First-principles data

[N12] AgBO2 [C2/c, #15]: mean high-frequency relative permittivity = 3.447, directionally averaged long-wavelength refractive index = 1.857
[DFT-PBEsol] Mg2ZnHgSe2Te2 [Amm2] (remark: doubtful): mean high-frequency relative permittivity = 7.885, directionally averaged long-wavelength refractive index = 2.808
[HLE16] Sr2CaO3 [P-3m1, #164]: mean high-frequency relative permittivity = 3.269, directionally averaged long-wavelength refractive index = 1.808, ne − no = 0.001
[SG4] W2MoS4Te2 [Cm, #8]: mean high-frequency relative permittivity = 12.92, directionally averaged long-wavelength refractive index = 3.595